r2SCAN predicts that YGaSi in I41md has a width of hyperbolic range of 0.00 eV and a mean interband ε2 from 800 to 2500 nm of 41.
r2SCAN+SOC gives NaIn(AsO4)F in C2/c, #15 a valence spin splitting of 0.00 meV, a valence spin splitting coefficient α of 0.00 eV Å, a conduction spin splitting of 0.00 meV and a conduction spin splitting coefficient α of 0.00 eV Å.
r2SCAN gives Cs2Th(BO3)2 in R-3m, #166 a mean Bader basin volume (Cs) of 32.6 Å³, a mean Bader basin volume (Th) of 18.3 Å³, a mean Bader basin volume (B) of 1.8 Å³ and a mean Bader basin volume (O) of 17.3 Å³.
r2SCAN+rVV10 predicts that Tl3AgS2 in C2/m, #12 has an electron mass (at 8° from the normal to the bc plane) of 0.22 m_e, an electron mass (along b) of 0.93 m_e and an electron mass (at 8° from c) of 1.0 m_e.